DFT results

TASK gives an O vacancy plus N close to the interface between monoclinic-phase HfO2(001) and amorphous SiO2 (interface 1, 2.5 Å deep in the monoclinic HfO2) (remark: one site in one model; includes a wider rearrangement of the stack; the same calculation in HSE06 missed its lab check) a transition level above valence band of monoclinic HfO2 (+4/+3) of 0.40 eV and a transition level above valence band of monoclinic HfO2 (+3/+2) of 0.05 eV.